Simulation summary

α-In₂Se₃-type In₂SeTe₂ QL, atomic order Se-In-Te-In-Te (bottom first), a polar AbBaC stacking with its lattice relaxed independently, compared with the polar form whose tetrahedral metal is at the bottom by r²SCAN (remark: not checked against measurements; rough, as the gap is nearly or fully closed) -> total energy referenced to the polar state 1.24 meV per 5-atom cell
hexagonal lanthanum sesquioxide, Sb atom occupying a La lattice site (Sb_{La}), charge +1, spin 1/2, about C3v symmetry, nucleus: La with 7 O at 2.34 to 2.66 Å, 3.65 Å from the atom with the most spin, mean of 3 alike by DD-PBE0 on HSE06 geometries (remark: this charge is never the stable one) -> integrated spin magnetization in the atom's Voronoi volume 0.002 electrons
TaB2 (P6/mmm), V on Ta's site by PBEsol on r2SCAN geometries (remark: not checked against measurements) -> V impurity formation energy, referenced to bulk V and bulk Ta -0.14 eV
substitutional Zr at the Si site 2.1 Å below the Sc-terminated ScSi(010) surface, axes c < a < b, Zr relaxes off the site by BEEF-vdW on rescaled rev-vdW-DF2 geometries (remark: the same calculation in rev-vdW-DF2 missed its lab check on pure metals; a host atom moved far off its site; reference state: run without spin, though it may be magnetic) -> seg. energy (ref. like site at depth 5.4 Å, negative favors this site) -0.69 eV
molybdenum (Im3̄m), pair of substitutional tantalum (replacing molybdenum) and interstitial hydrogen atoms, separated by 3.62 Å, 1 host atom adjacent to both, 4 Mo around H, 108-site supercell by RPBE on rescaled r2SCAN geometries (remark: not checked against measurements) -> pair binding energy (positive when binding is favorable) 0.017 eV
P63mc 4H-SiC with 6.25% Mg occupancy of the C sublattice (3.0×10²¹ cm⁻³), periodic array of neutral dopants, site beside 4 Si (quasi-cubic), at the undoped r2SCAN lattice, lowest competing form, moved to the site beside 4 Si (hexagonal), site symmetry 1 by r²SCAN (remark: not checked against measurements) -> energy relative to the lowest-energy form with site symmetry 1 0.12 eV, ⟨dNN⟩ around Mg 2.344 angstrom, smallest interatomic separation between Mg and its nearest neighbors (NN) 2.231 angstrom, maximum nearest-neighbour distance of Mg 2.430 angstrom, displacement of the Mg atom from its ideal lattice site 0.83 angstrom
SiO₂(101) (α-cristobalite, 4.9 single silanols/nm²), reaction O-H* + SnMe(NMe2)3 → O-Sn(NMe2)3* + CH4 (first ligand exchange), 1.63 nm² supercell by rev-vdW-DF2//r2SCAN+rVV10 (remark: not checked against measurements) -> E_ads before reaction (negative = bound) -1.33 eV, ΔE from infinitely separated reactants to infinitely separated products -1.59 eV, pre-desorption reaction energy E_rxn (vs. separated reactants) -1.73 eV, energy of desorption of the volatile reaction product 0.14 eV
sinoite (disilicon dinitride oxide), Ni atom occupying a Si lattice site (Ni_{Si}), charge 0, spin 2, about C1 symmetry, nucleus: O with 2 Si at 1.61 to 1.63 Å, 3.77 Å from the atom with the most spin by r2SCAN on HSE06 geometries (remark: in a test radical the isotropic part was over 25% off the all-electron value) -> a_iso(¹⁷O) -2.75 MHz, anisotropic part b of the ¹⁷O hyperfine interaction (A∥ = a_iso + 2b) -1.01 MHz